Compound & Symmetry & Functional & Calculated smallest direct band-gap energy E$_{g}$,dir [eV] \\
\hline
K$_{2}$HgSe$_{2}$O$_{6}$ & R$\bar{3}$m, #166 & HSE & 3.80 \\
Ag$_{3}$SBr & R3, #146 & HSE & 1.93 \\